(2,4-dimethylpentadienyl)(ethylcyclopentadienyl)ruthenium adsorbed on amorphous HfO2 with 6.7 OH per nm², coverage 0.84 per nm², intact by RPBE-D3//r2SCAN+rVV10 (remark: not checked against measurements; one small patch, and a learned potential made the glass) -> ΔE_ads (negative means binding) -1.39 eV